Crystal  Case  Method  Remark  ⁶⁷Zn NMR quadrupolar coupling parameter C_Q [MHz]  EFG asymmetry parameter η
am-InGaZnO4  Zn atom (neighbours O at 1.96, 2.08 and 2.12 Å; H at 1.62 Å; nearest metal Zn at 2.88 Å; 1.62 Å from the defect) at an O vacancy holding one H (charge -1; as H on metal; the missing O was bonded to 1 In, 1 Ga and 1 Zn; nearest metals Ga at 1.4 Å, In at 1.7 Å, Zn at 2.2 Å, Zn at 3.3 Å and In at 3.5 Å)  LAK on r²SCAN geometries  such values missed their lab check; a learned potential made the glass; metals trap two of the electrons, and in HSE06 such forms are almost never as stable as charge +1  21.9  0.14